At the ωB97M-V/SMD//B3LYP-D4 level, the second transition state in the aqueous oxidation of the Si-H bond of Si(OH)-H on an edge of a ten-atom cage cut from silicon and capped with H, as on a (100) face (a cluster model of silicon) by H2O2 with F⁻ (3 further explicit waters, etchant at 1 mol/L, its parts already together, multistep oxidation; at this point: H-O forms, Si-H breaks, O-O breaks and H transfer) shows a Wiberg bond order (WBO) of the silicon–hydrogen bond to the leaving group of 0.55, an IAO atomic charge at the Si centre of 0.91 e and a partial charge on the leaving hydrogen from intrinsic atomic orbital analysis of -0.17 e.